## monoclinic barium bismuthate (C2/m)
DFT-PBEsol results
density of states within about 0.2 eV of the Fermi energy: 0.056 states/eV per atom

## ordered W$_{0.5}$Mo$_{0.5}$Pt$_2$ (P4/mmm), uniaxial strain ∥ [001]: +2.4%, transverse dimensions constant
DFT-PBEsol results
density of states within about 0.2 eV of the Fermi energy: 0.688 states/eV per atom
strain energy: 11.58 meV atom⁻¹
uniaxial stress σ (positive in tension): 9.993 GPa

## Ru$_2$AgGa$_4$ (I4/mmm)
DFT (LDA) results
density of states within about 0.2 eV of the Fermi energy: 0.464 states/eV per atom

## LaCuSi (P6$_3$/mmc), [11$\bar{2}$0] axis strained uniaxially by -1.5%
r2SCAN+SOC results
density of states within about 0.2 eV of the Fermi energy: 0.461 states/eV per atom

## Ca$_3$In$_2$Ge (Cmmm)
rev-vdW-DF2 results
remark: doubtful
density of states within about 0.2 eV of the Fermi energy: 0.304 states/eV per atom

## δ-AuSn, +2.4% (0001) biaxial strain
TASK results
density of states within about 0.2 eV of the Fermi energy: 0.300 states/eV per atom
avg. Fermi velocity v$_F$: 12.85 10⁵ m/s

## NbTiRuC (P-6m2)
DFT-HSE06 results
density of states within about 0.2 eV of the Fermi energy: 0.445 states/eV per atom

## Hf3C2N (P-3m1)
OFR2 results
density of states within about 0.2 eV of the Fermi energy: 0.157 states/eV per atom

## InGaSbP (P4/nmm), lattice parameters set to InGaSbAs values
DFT-HSE06 results
remark: doubtful
density of states within about 0.2 eV of the Fermi energy: 0.343 states/eV per atom

## W3V2C5 (P-6m2)
DFT-PBEsol results
density of states within about 0.2 eV of the Fermi energy: 0.533 states/eV per atom
Hill shear modulus: 220.4 GPa
VRH Young's modulus: 549.0 GPa
single-crystal elastic constant C11: 624.6 GPa
single-crystal elastic constant C12: 227.3 GPa
single-crystal elastic constant C13: 171.8 GPa

## Ti$_3$WZn$_2$ (P4/mmm), lattice parameters set to Ti$_3$WAl$_2$ values
DFT-r2SCAN results
density of states within about 0.2 eV of the Fermi energy: 0.753 states/eV per atom
direction-averaged Drude plasma frequency: 3.372 eV
ω$_p$ (basal plane): 3.830 eV
intraband plasma energy for polarisation parallel to the c axis: 2.183 eV
ρ$_{0λ}$ averaged over transport directions: 14.36 10⁻¹⁶ Ω m²
in-plane ρλ product: 11.33 10⁻¹⁶ Ω m²

## Sc$_3$As$_2$S (P$\bar{3}$m1), +2.4% (0001) biaxial strain
DFT-r2SCAN results
density of states within about 0.2 eV of the Fermi energy: 0.318 states/eV per atom
strain energy: 12.27 meV atom⁻¹
mean in-plane stress σ$_∥$ (positive = tensile): 4.042 GPa